{"formula": "orthorhombic Sb2Se3", "sg": "#62", "case": "O incorporated on the Se sublattice, 4c Wyckoff site, 3 Sb neighbors, mean distance 2.76 Å", "xc": "DD-RSH-CAM", "O–Sb nearest-neighbour bond length for charge 0 [Å]": 1.99, "off-center displacement of O (charge state 0) [Å]": 0.73}